{"compound": "reaction Ru(PhEt)(chd)* → Ru(cyclo[C(CHCH3)CHCHCHCHCH])(chd)* + H* on Ru(0001) precovered with 1.3 PhEt per nm²", "system": "1.59 nm² cell, PhEt: ethylbenzene, chd: 1,3-cyclohexadiene", "method": "RPBE//rev-vdW-DF2", "remark": "the reactant is unbound in this method, so this means little", "activation barrier from the adsorbed reactant [eV]": 1.06}